Simulation summary

Ba2 Cd2 Pd11 Ra2 [R-3m, rhombohedral] by DFT (r2SCAN) → net spin moment 0.00 Bohr magnetons per atom
HfNF [R-3m] by r2SCAN+D4 → crystallographic density D_x 9.01 g/cm^3